HgMo3Se3 (P63/m) | r2SCAN meta-GGA | ρ 6.84 g/cm^3 | energy relative to competing phases 76 meV per atom | cohesion energy 3.97 eV per atom
CuCoO3 (R32) | r²SCAN+U | ρ 6.29 g/cm^3 | energy relative to competing phases 51 meV per atom
GaSi4P (P3m1) | r²SCAN+rVV10 | ρ 2.93 g/cm^3 | energy relative to competing phases 22 meV per atom | cohesion energy 4.46 eV per atom
TiFe3 (Pm-3m) | r2SCAN meta-GGA | ρ 7.09 g/cm^3 | energy relative to competing phases 163 meV per atom | cohesion energy 4.67 eV per atom | electronic density of states at the Fermi level N(EF) 0.97 per eV per atom
LaTiGe (I4/mmm) | DFT (PBE) | ρ 6.02 g/cm^3 | energy relative to competing phases 37 meV per atom | cohesion energy 5.02 eV per atom | electronic density of states at the Fermi level N(EF) 0.97 per eV per atom
Cs3PaO4 (I-4m2) | r2SCAN meta-GGA | ρ 5.99 g/cm^3 | energy relative to competing phases 45 meV per atom | cohesion energy 4.97 eV per atom
Zr3V2GaAl3 (P63/mcm) | r2SCAN meta-GGA | ρ 5.41 g/cm^3 | energy relative to competing phases 141 meV per atom | cohesion energy 4.82 eV per atom | electronic density of states at the Fermi level N(EF) 0.58 per eV per atom
sperrylite (platinum diarsenide) | DFT (PBEsol) | ρ 10.71 g/cm^3 [observed: density = 10.5 g/cm³ (sperrylite)]
scheelite-type NGW (I-4) | r²SCAN+U | ρ 7.25 g/cm^3
ordered CoGa0.5Al2.5 (P-6m2) | DFT (PBE) | ρ 4.73 g/cm^3 | energy relative to competing phases 38 meV per atom | cohesion energy 4.09 eV per atom | electronic density of states at the Fermi level N(EF) 0.20 per eV per atom
NaLiBa2F6 (Fm-3m) | DFT (PBE) | ρ 4.89 g/cm^3 | energy relative to competing phases 84 meV per atom | cohesion energy 4.73 eV per atom
Na2Cd2Si2O7 (C2) | r2SCAN meta-GGA | ρ 3.95 g/cm^3 | energy relative to competing phases 48 meV per atom | cohesion energy 4.83 eV per atom
Gd2O2Br (I4/mmm) | r²SCAN+rVV10 | ρ 7.52 g/cm^3 | cohesion energy 6.31 eV per atom
NaCuCl2 (I-42d) | DFT (PBE) | ρ 2.66 g/cm^3 | energy relative to competing phases 55 meV per atom | cohesion energy 2.96 eV per atom
galena (PbS) (Fm-3m) | r2SCAN meta-GGA | ρ 7.45 g/cm^3 | energy relative to competing phases -367 meV per atom | cohesion energy 3.55 eV per atom [observed: density = 7500 kg/m³ (cubic, 299 K), cohesive energy = 570 kJ/mol (heats of formation)]
Cs7Au5O2 (Immm) | DFT (PBE) | ρ 6.05 g/cm^3 | energy relative to competing phases -7 meV per atom | cohesion energy 2.52 eV per atom